| Crystal | System | Method | Remark | Result |
|---|---|---|---|---|
| bare (100) face of TiN | reaction [I]* + Ru(EtCp)2 → EtCp* + [I]Ru(EtCp)* (Ru(EtCp)2 = bis(ethylcyclopentadienyl)ruthenium) at a full inhibitor layer of iodoethane (bound by EtI → C2H5* + I*; 1.7 per nm²), less one molecule per cell,, A = 1.78 nm², P = 10 Pa | transition-state theory on rev-vdW-DF2//r²SCAN+rVV10 | not checked against measurements; with estimated vibrations | activation energy for reaction out of the adsorbed state from the Arrhenius equation at 250 °C 1.85 eV; log10 of the rate constant from the adsorbed state in s⁻¹ at 250 °C -4.4; common logarithm of the rate coefficient for the reverse process (per second) at 250 °C 5.8; log10 of the site-normalised forward rate (s⁻¹) at 250 °C, reverse step neglected -6.6 |
| bare W(110) | reaction [C6H5N]H* + Mo(NtBu)2(NMe2)2 → [C6H5N]Mo(NtBu)2(NMe2)* + HNMe2 (Mo(NtBu)2(NMe2)2 = bis(tert-butylimido)bis(dimethylamido)molybdenum) at a full inhibitor layer of aniline (bound by aniline → C6H6N* + ½ H2; 2.7 per nm²), 1.48 nm² cell, gas at 10 Pa | transition-state theory on rev-vdW-DF2//r²SCAN+rVV10 | not checked against measurements; from a constrained structure, not a true saddle; with estimated vibrations | activation energy for reaction out of the adsorbed state from the Arrhenius equation at 250 °C 1.21 eV; log10 of the rate constant from the adsorbed state in s⁻¹ at 250 °C -2.3; common logarithm of the rate coefficient for the reverse process (per second) at 250 °C -0.5; log10 γ (γ = reaction probability per collision) at 250 °C -14.4 |
| amorphous SiO₂ surface bearing 4.1 OH groups per nm² | reaction O-H* + TiBr4 → O-TiBr3* + HBr at a full inhibitor layer of (dimethylamino)trimethylsilane (bound by SiMe3(NMe2) + H* → SiC3H9* + C2H7N; 2.8 per nm²), less one molecule per cell,, A = 1.45 nm², P = 10 Pa | transition-state theory on ωB97M-V//r²SCAN+rVV10 | not checked against measurements; one patch of a glass that a learned potential made; the slab has a lower form; with estimated vibrations | activation energy for reaction out of the adsorbed state from the Arrhenius equation at 400 °C 0.77 eV; log10 of the rate constant from the adsorbed state in s⁻¹ at 400 °C 7.1; common logarithm of the rate coefficient for the reverse process (per second) at 400 °C 8.2; log10 γ (γ = reaction probability per collision) at 400 °C -6.4 |
| amorphous HfO2 with 6.7 OH per nm² | reaction O-H* + Ge2H6 → O-GeH3* + GeH4, 1.19 nm² cell, gas at 10 Pa | transition-state theory on rev-vdW-DF2//r²SCAN+rVV10 | this method missed its lab check on sticking probabilities; a higher saddle may lie on the way; an approximate top, which may be no true saddle; one patch of a glass that a learned potential made | activation energy for reaction out of the adsorbed state from the Arrhenius equation at 250 °C 0.95 eV; log10 of the rate constant from the adsorbed state in s⁻¹ at 250 °C 1.8; common logarithm of the rate coefficient for the reverse process (per second) at 250 °C 3.3; log10 γ (γ = reaction probability per collision) at 250 °C -9.9 |
| clean Ru(0001) | reaction C4H7O2* + H2 → nPrCOOH + H* at a full inhibitor layer of butanoic acid (bound by nPrCOOH → C4H7O2* + ½ H2; 6.3 per nm²), A = 1.57 nm², P = 10 Pa | transition-state theory on rev-vdW-DF2//r²SCAN+rVV10 | r2SCAN+rVV10 missed its lab check on layers' densities and losses | activation energy for reaction out of the adsorbed state from the Arrhenius equation at 250 °C 0.83 eV; log10 of the rate constant from the adsorbed state in s⁻¹ at 250 °C 4.8; common logarithm of the rate coefficient for the reverse process (per second) at 250 °C 11.4; Arrhenius activation energy of the gaseous product's desorption step, 250 °C 0.94 eV; log10 of the first-order rate constant for desorption of the gaseous product in s⁻¹ at 250 °C 11.3; log10 γ (γ = reaction probability per collision) at 250 °C -8.4 |
| clean Cu(111) | reaction Ru(acac)2(CO)2 → Ru(acac)(CO)2* + acac* (Ru(acac)2(CO)2 = bis(acetylacetonato)dicarbonylruthenium) at a full inhibitor layer of butanethiol (bound by BuSH → C4H9S* + ½ H2; 6.1 per nm²), A = 1.48 nm², P = 10 Pa | transition-state theory on optB88-vdW//r²SCAN+rVV10 | not checked against measurements; a surface atom is drawn up, over an unknown barrier; from a constrained structure, not a true saddle; its electronic state is in doubt; with estimated vibrations | activation energy for reaction out of the adsorbed state from the Arrhenius equation at 250 °C 2.52 eV; log10 of the rate constant from the adsorbed state in s⁻¹ at 250 °C -11.5; log10 γ (γ = reaction probability per collision) at 250 °C -25.2 |